Calculated properties

| Crystal | Symmetry | System | Functional | Calculated E<sub>g</sub>^dir [eV] |
|---|---|---|---|---|
| MgCdS2 | P3m1 | on the lattice of MgZnS2 | evGW0@r2SCAN | 3.995 |